## Sn4Hg3CdS4 [Cm]
GGA-PBEsol results
crystallographic density Dx: 7.194 g/cm3
average nearest-neighbor distance: 2.703 angstrom
lattice parameter a: 12.58 angstrom
b: 8.021 angstrom
c-axis length: 7.009 angstrom
lattice parameter β (conventional cell): 120.7 deg